First-principles data

Calculations on KMgCuTe2 (space group P2/c) with DFT (r2SCAN) (remark: doubtful: it includes the strain energy of another functional's geometry) yield a formation enthalpy of -0.8 eV per atom.
Calculations on MgPb₃S₂SeTe (space group I4mm) with PET-MAD-S 1.6 (machine-learned potential) yield a formation enthalpy of -0.8 eV per atom.
With hybrid DFT (HSE06), we obtain for WAg12 (space group Im-3) (remark: doubtful: it includes the strain energy of another functional's geometry) a formation enthalpy of 0.4 eV per atom.
With LAK, we obtain for PtCo₂CuAl₄ (space group R3̄m) (remark: doubtful: it includes the strain energy of another functional's geometry) a formation enthalpy of -0.5 eV per atom.
With DFT (LDA), we obtain for MgHg₃Se₂Te₂ (space group P3m1) (remark: doubtful: it includes the strain energy of another functional's geometry) a formation enthalpy of -0.3 eV per atom.
Calculations on Mg₄Pt₂GaPb (space group P6̄m2) with DFT (r2SCAN) yield a formation enthalpy of -0.5 eV per atom.
With DFT (LDA), we obtain for Zr₅TaSi₄ (space group P4/m) (remark: doubtful: it includes the strain energy of another functional's geometry) a formation enthalpy of -0.9 eV per atom.
Calculations on Ta₂GaC (space group R3̄m) with MS2 (remark: doubtful: it includes the strain energy of another functional's geometry) yield a formation enthalpy of -0.4 eV per atom.